According to DFT-r2SCAN, Ni8Ir2Ge (C2/m, monoclinic) has an Ir spin moment magnitude (with SOC) of 0.36 μB and a total spin moment (SOC included) of 4.20 μB per formula unit.